[PET-OMat-S (machine-learned potential)] B₂AsSb (space group R3m), neutral As vacancy, 28-atom supercell, referenced to the pure elements: formation energy = 5.43 eV